First-principles data

HSE06 ΔSCF on r²SCAN+rVV10 geometries predicts that a C atom (bonded to H and 2 C; one of 4 alike) of intact adsorbed benzotriazole on amorphous HfO2 with 6.7 OH groups/nm² (coverage = 0.84/nm2) (remark: its lab check passed, but had no case like this; one small patch, and a learned potential made the glass) has a BE(C 1s) relative to E_vac of the surface prior to adsorption (single-line experimental calibration) of 289.91 eV.
DFT-r2SCAN predicts that an O atom (bonded to 1 In, 1 Ga and 1 Zn; 2.64 Å from the defect) at interstitial H (charge -1; as a hydroxyl; nearest metals Zn at 2.4 Å, Zn at 2.4 Å, Zn at 2.6 Å, In at 2.9 Å and In at 3.0 Å) in amorphous In-Ga-Zn-O (In:Ga:Zn = 2:1:2) (remark: such values missed their lab check; a learned potential made the glass; it may ionize in a larger cell; metals trap two of the electrons, and in HSE06 such forms are almost never as stable as charge +1; includes a lasting rearrangement of the glass) has a NQCC C_Q for ¹⁷O of 4.71 MHz and a η (EFG) of 0.41.
rev-vdW-DF2 gives CH3CH2CH2CH adsorbed on Al-terminated θ-CuAl2(001) a net Bader charge of the adsorbate of -1.41 e, an adsorption-induced work function change at a coverage of one adsorbate per 1.46 nm² of -0.12 eV and a highest harmonic vibrational frequency of the adsorbate of 3007 1/cm.
CCSD(T)//ωB97X-D3(BJ) gives the gas-phase dissociative electron attachment e⁻ + CF3CH2I → CF3CHI + H⁻ (parent molecule: 1,1,1-trifluoro-2-iodoethane) (remark: not checked against measurements) a thermodynamic threshold energy at 0 K of 3.54 eV.